Simulation summary

gas-phase reaction Se(SiMe3)2 + NH3 → Se(SiMe3)(NH2) + SiHMe3 by CCSD(T)//PBE0-D3(BJ) (remark: not checked against measurements; a lower saddle may have been missed; the barrier from the reactants' complex may be much higher) -> one-step activation enthalpy at 298 K relative to the separated reactants 396.6 kJ/mol
gas-phase reaction Ir(MeCp)(cod) → IrH(cod) + cyclo[C(CH2)CHCHCHCH], cod: 1,5-cyclooctadiene by r2SCAN-D4//PBE0-D3(BJ) (remark: the same calculation in ωB97M-V missed its lab check on main-group barriers; the saddle lies below the separated products) -> one-step enthalpy of activation, 298 K 295.9 kJ/mol
protolytic elimination of HCl from Al(CH3)2Cl + HCOOH to form Al(HCOO)(CH3)2 in the gas phase by PBE0-D3(BJ)//ωB97X-D3(BJ) (remark: the same calculation in ωB97M-V missed its lab check on activation energies) -> activation enthalpy ΔH‡ at 298 K for the singlet pathway from isolated reactants -18.6 kJ/mol
gas-phase reaction GaMe2(nPr) → GaHMe2 + propene by ωB97M(2)//PBE0-D3(BJ) (remark: the same calculation in ωB97M-V missed its lab check) -> Δ‡H at 298 K (one step) 137.8 kJ/mol
gas-phase reaction MoO2Br2 + SiCl(OSiH3)3 → MoO2BrCl + SiBr(OSiH3)3, second reactant: a molecular model of a chloride; surface modeled: silica by ωB97M-V//ωB97X-D3(BJ) (remark: not checked against measurements) -> activation enthalpy ΔH‡ at 298 K for the singlet pathway from isolated reactants 105.7 kJ/mol
the gas-phase reaction MoOCl4 + HF → MoOFCl3 + HCl by ωB97M(2)//PBE0-D3(BJ) (remark: not checked against measurements; the barrier from the reactants' complex may be much higher) -> one-step activation enthalpy at 298 K relative to the separated reactants 22.0 kJ/mol
gas-phase reaction HfCp2Cl2 + Si(OH)(CH3)(OSiH3)2 → Hf(OSi(CH3)(OSiH3)2)Cp2Cl + HCl, second reactant: a molecular model of a silanol beside a methyl; surface modeled: a low-k organosilicate by PBE0-D3(BJ)//ωB97X-D3(BJ) (remark: not checked against measurements; the saddle lies below the separated products) -> activation enthalpy ΔH‡ at 298 K for the singlet pathway from isolated reactants -14.9 kJ/mol
SiH2N(CH3)2 + CH4 abstraction channel of the gas-phase SiH3N(CH3)2 + CH3 reaction by PW6B95-D3(BJ)//ωB97X-D3(BJ) (remark: the same calculation in ωB97M-V missed its lab check on activation energies) -> ΔH‡ (298 K, doublet path, vs. separated reactants) 19.0 kJ/mol
gas-phase reaction AlH2(CH3CH(CH3)O) → AlH3 + CH3C(CH3)O by CCSD(T)//PBE0-D3(BJ) (remark: the same calculation in ωB97M-V missed its lab check on main-group barriers; the saddle lies below the separated products) -> one-step enthalpy of activation, 298 K 136.3 kJ/mol
gas-phase reaction Ti(N(CH3)2)2Cl2 → TiH(N(CH3)2)Cl2 + CH3NCH2 by optB88-vdW//PBE0-D3(BJ) (remark: the same calculation in ωB97M-V missed its lab check on main-group barriers; the saddle lies below the separated products) -> one-step enthalpy of activation, 298 K 190.8 kJ/mol
gas-phase reaction PF3 + H2O → PF2(OH) + HF by r2SCAN-D4//PBE0-D3(BJ) (remark: not checked against measurements; the barrier from the reactants' complex may be much higher) -> one-step activation enthalpy at 298 K relative to the separated reactants 121.8 kJ/mol
gas-phase reaction Pb(OMe)4 → PbH(OMe)3 + HCHO by ωB97M-V//PBE0-D3(BJ) (remark: not checked against measurements) -> Δ‡H at 298 K (one step) 189.0 kJ/mol, ΔG^‡ for one step at 298 K, 1 bar 192 kJ/mol, ΔG^‡ for one step at 500 K, 1 bar 192 kJ/mol, ΔG^‡ for one step at 700 K, 1 bar 192 kJ/mol
gas-phase reaction B(tBu)3 → BH(tBu)2 + Me2C=CH2 by CCSD(T)//PBE0-D3(BJ) (remark: the same calculation in ωB97M-V missed its lab check) -> Δ‡H at 298 K (one step) 127.9 kJ/mol
the gas-phase reaction RuO4 + HOSiH2OSiH2OH → RuO3(OSiH2OSiH2OH)(OH), second reactant: a molecular model of a pair of neighbouring silanols; surface modeled: silica by PW6B95-D3(BJ)//ωB97X-D3(BJ) (remark: not checked against measurements; a proton relay through the neighboring OH wasn't searched, and can be far lower) -> activation enthalpy ΔH‡ at 298 K for the singlet pathway from isolated reactants 104.8 kJ/mol
the gas-phase ligand exchange MoCl4 + Si2H6 → MoHCl3 + SiH3SiH2Cl by r2SCAN-D4//ωB97X-D3(BJ) (remark: not checked against measurements) -> Δ‡H at 298 K (triplet PES, referenced to separated reactants) 87.7 kJ/mol
protolytic elimination of HF from AlF3 + HCOOH to form Al(HCOO)F2 in the gas phase by CCSD(T)//ωB97X-D3(BJ) (remark: the same calculation in ωB97M-V missed its lab check on activation energies; the saddle lies below the separated products) -> activation enthalpy ΔH‡ at 298 K for the singlet pathway from isolated reactants -46.1 kJ/mol
gas-phase reaction Ir(iPr-amd)(C2H4)2 + NH3 → Ir(NH2)(C2H4)2 + HiPr-amd, iPr-amd: N,N'-diisopropylacetamidinato by ωB97M-V//PBE0-D3(BJ) (remark: not checked against measurements; the saddle lies below the separated products; the barrier from the reactants' complex may be much higher) -> one-step activation enthalpy at 298 K relative to the separated reactants 6.8 kJ/mol, ΔG‡ (298 K, 1 bar), one step, relative to separated reactants 57 kJ/mol, ΔG‡ (500 K, 1 bar), one step, relative to separated reactants 91 kJ/mol, ΔG‡ (700 K, 1 bar), one step, relative to separated reactants 124 kJ/mol
gas-phase reaction Ag(NMe2) → AgH + MeN=CH2 by r2SCAN-D4//PBE0-D3(BJ) (remark: not checked against measurements) -> Δ‡H at 298 K (one step) 145.1 kJ/mol
gas-phase reaction SiF3(OEt) → SiHF3 + MeCHO by CCSD(T)//PBE0-D3(BJ) (remark: not checked against measurements) -> Δ‡H at 298 K (one step) 318.1 kJ/mol
gas-phase oxidative-addition pathway from PtCl2(CO)2 + HI to PtHCl2I(CO)2 by PBE0-D3(BJ)//ωB97X-D3(BJ) (remark: the same calculation in ωB97M-V missed its lab check on activation energies) -> activation enthalpy ΔH‡ at 298 K for the singlet pathway from isolated reactants 112.8 kJ/mol
protolytic elimination of HF from ZrF4 + HCOOH to form Zr(HCOO)F3 in the gas phase by CCSD(T)//ωB97X-D3(BJ) (remark: the same calculation in ωB97M-V missed its lab check on activation energies; the saddle lies below the separated products; its basis overbinds saddles with such heavy atoms, so the barrier is probably too low) -> activation enthalpy ΔH‡ at 298 K for the singlet pathway from isolated reactants -18.9 kJ/mol
gas-phase reaction Sn(nPr)4 → SnH(nPr)3 + propene by ωB97M-V//PBE0-D3(BJ) (remark: not checked against measurements) -> Δ‡H at 298 K (one step) 302.5 kJ/mol, ΔG^‡ for one step at 298 K, 1 bar 300 kJ/mol, ΔG^‡ for one step at 500 K, 1 bar 298 kJ/mol, ΔG^‡ for one step at 700 K, 1 bar 294 kJ/mol
gas-phase reaction AsH2(NHtBu) → AsH + tBuNH2 by r2SCAN-D4//PBE0-D3(BJ) (remark: not checked against measurements; the products need a change of spin) -> Δ‡H at 298 K (one step) 169.5 kJ/mol
gas-phase reaction MoH2Cp2 + Si(NH2)4 → MoH(NH2)Cp2 + SiH(NH2)3, second reactant: a molecular model of an amino group; surface modeled: silicon nitride by ωB97M-V//ωB97X-D3(BJ) (remark: not checked against measurements) -> activation enthalpy ΔH‡ at 298 K for the singlet pathway from isolated reactants 225.4 kJ/mol